DFT results

AlCl2–Br bond-breaking step AlBrCl2* → AlCl2* + Br* on Al-terminated D023-ZrAl3(110) | rev-vdW-DF2 | Al-Br distance in the transition state (breaking bond) 2.92 Å | magnitude of the transition state's imaginary frequency (rigid slab) 48 cm-1 | net Bader charge on the adsorbate in the transition state -1.37 e | zero-point correction to the forward barrier -0.01 eV